Computed values

At the HSE06 under pressure (with r²SCAN's cells and pressures) level, monoclinic Cu3LiS2 (#4) shows a HSE06 hydrostatic gap deformation potential ∂Eg/∂ln V of 2.55 eV and a HSE06 volume deformation potential of the minimum direct band gap of 2.55 eV.